GaInZn3O6 (R3m)
functional: DFT-HSE06
clamped-ion dielectric permittivity ε(∞): 3.76
index of refraction (n): 1.94
optical anisotropy Δn: 0.005
R (below E_g): 0.102
electronic dipole polarizability: 14.8 Å³ per formula unit

Ca2Sr2Sb2O (I4/mmm)
functional: r2SCAN+rVV10
specific heat at constant volume at 298 K: 0.320 J/g·K

BaSiN2 (Cmce), holes in the valence band
functional: r2SCAN + SOC
(S²σ/τ)_max at T = 300 K: 13 ×10¹⁰ W/(m K² s)
(S²σ/τ)_max at T = 600 K: 29 ×10¹⁰ W/(m K² s)
(S²σ/τ)_max at T = 900 K: 43 ×10¹⁰ W/(m K² s)

AlMgLa3S7 (P6_3), at a temperature of 600 K
functional: DFT-r2SCAN
median mean free path Λ of thermal energy carriers: 22 nm
v_median of heat-carrying phonons: 2.5 km/s
median τ of heat-carrying phonons: 6.9 ps

Fe2CaP2 (I4/mmm)
functional: DFT-r2SCAN
Ca-projected ⟨ω_ph⟩: 153 cm^-1
Fe-projected ⟨ω_ph⟩: 222 cm^-1
P-projected ⟨ω_ph⟩: 280 cm^-1

FeB2 (Pnma)
functional: DFT-r2SCAN
percent a-axis strain at 1% volumetric strain: 0.34
Δb/b (%) per 1% ΔV/V: 0.27
linear strain along c (%) per 1% increase in volume: 0.38

Al4RhNi3 (P4/mmm)
functional: DFT-r2SCAN
remark: without LO-TO splitting
highest phonon wavenumber at q = 0 (without LO–TO splitting): 402 cm^-1

BaGeB2O6 (R-3), at a temperature of 600 K
functional: DFT-r2SCAN
κ_L along a: 4.1 W/m-K
κ_L along b: 4.1 W/m-K
κ_ph ∥ c: 1.6 W/m-K